Computed values

According to MACE-MPA-0 (machine-learned potential), GaAlO3 [R3] has a volume of 9.7 Å³ per atom.
According to GGA-PBEsol, CuSi2 [I4/mcm] has an enthalpy of formation of 0.18 eV/atom.
Measurements on CaTiO3 (perovskite, Pnma) find a longitudinal speed of sound of 8.84 km/s (isotropic aggregate value) and a transverse speed of sound of 5.07 km/s (isotropic aggregate). Measurements on unstrained CaTiO3 (Pnma) find a Debye temperature of 750 K (calorimetric, from low-temperature heat capacity). Measurements on unstrained CaTiO3 (perovskite, Pnma) find a Poisson's ratio of 0.25. According to r²SCAN, calcium titanate [Pm-3m] (at the lattice parameters of SrTiO3) has a Hill-averaged Poisson ratio of 0.235, an isotropic aggregate VP of 8.910 km s⁻¹, a shear sound speed (polycrystalline) of 5.246 km s⁻¹ and a Debye temperature from elastic constants of 757.6 K.
According to rigid-ion Morse (force field), MgZnO2 [C2/m] ((001) in-plane biaxial strain of -1.5%) has a strain energy Es of 4.823 meV/atom and a direction-averaged in-plane stress σip (positive for tension) of -5.726 GPa.
According to AM05, ThGa2 [I4_1/amd] (under biaxial strain of +1.6% in the (001) plane, other dimensions fixed) has a strain energy Es of 7.466 meV/atom and a direction-averaged in-plane stress σip (positive for tension) of 3.558 GPa.
At the PET-MAD-S 1.6 (machine-learned potential) level, TaSiC2 [P3m1] shows an enthalpy of formation of -0.11 eV/atom.
At the MACE-MPA-0 (machine-learned potential) level, tetragonal rutile tin dioxide ((001) in-plane biaxial strain of +1%) shows a strain energy Es of 2.021 meV/atom and a direction-averaged in-plane stress σip (positive for tension) of 2.548 GPa.
At the GGA-PBEsol level, Zr2Co2BiSb [R3m] shows a calculated band gap of 1.01 eV.